Simulation summary

Li3YSc2S3Te3 (space group P31m), biaxially strained by +0.8% in the (10-10) plane by GGA-PBEsol (remark: without LO-TO splitting) → maximum zone-center phonon frequency (no LO-TO splitting) 375 cm-1
Pb2Sn2HgS5 (space group Cm), biaxially strained by +0.75% in the (010) plane by GGA-PBEsol (remark: without LO-TO splitting) → maximum zone-center phonon frequency (no LO-TO splitting) 305 cm-1
H (space group P63/mmc), at 1 GPa by PET-MAD-S 1.6+D3(BJ) (machine-learned potential) (remark: without LO-TO splitting) → maximum zone-center phonon frequency (no LO-TO splitting) 4444 cm-1
BaBi2S4 (space group R-3m) by r2SCAN+rVV10 (remark: without LO-TO splitting) → maximum zone-center phonon frequency (no LO-TO splitting) 267 cm-1